Hf4Ti4Si5 (Cmmm, no. 65), -1.5% biaxial strain in the (001) plane by WC -> average DOS within approximately ±0.4 eV of the Fermi level 0.802 states/eV per atom
FeAl6 (Cmcm, no. 63) by LDA -> average DOS within approximately ±0.4 eV of the Fermi level 0.332 states/eV per atom
Y3Pd4 (R-3, no. 148), at 1 GPa by LDA -> average DOS within approximately ±0.4 eV of the Fermi level 0.495 states/eV per atom
WTi3O8 (C2/m), +2% biaxial strain in the (001) plane by AM05 -> average DOS within approximately ±0.4 eV of the Fermi level 0.586 states/eV per atom
Mo2SiGe3 (Pm, no. 6), +3% biaxial strain in the (001) plane by PBE -> average DOS within approximately ±0.4 eV of the Fermi level 0.138 states/eV per atom
LiInIr4O8 (F-43m), +1% biaxial strain in the (001) plane by PBE -> average DOS within approximately ±0.4 eV of the Fermi level 0.332 states/eV per atom, strain energy per atom 1.087 meV per atom, direction-averaged in-plane stress σ_ip (positive for tension) 1.436 GPa
ZrHf7Si8 (Pmmm, no. 47), at 16 GPa by r2SCAN -> average DOS within approximately ±0.4 eV of the Fermi level 0.389 states/eV per atom
HfNbTi2O8 (Pmmm, no. 47), at 16 GPa by rev-vdW-DF2 -> average DOS within approximately ±0.4 eV of the Fermi level 0.363 states/eV per atom